DFT results

According to TASK, MnSn2 (I4/mcm) has a density of electronic states g(E) within roughly 0.4 eV on either side of the Fermi level of 0.541 states/eV per atom, a spin polarization ratio near the Fermi energy of -32.32 % and a largest single-site spin moment (m_max) of 3.429 μB. Measurements on MnSn2 (I4/mcm) find an ordered moment of 2.33 μB (for Mn).